Simulation summary

r²SCAN+D3(BJ) predicts that C14H16N2S6 [P-1] (at 4 GPa) has an a-axis lattice constant of 4.123 Å, a unit-cell parameter b of 9.154 Å, a lattice parameter c of 9.602 Å, a calculated density of 1.896 g/cc and a ⟨dNN⟩ of 1.238 Å. PBEsol gives AlCoFe2C [P4/mmm] an a-axis lattice constant of 3.699 Å, a lattice parameter c of 3.696 Å, a calculated density of 6.881 g/cc, a ⟨dNN⟩ of 2.002 Å, a min. Al–1NN distance of 2.615 Å and a longest Al bond length in the first coordination shell of 2.616 Å.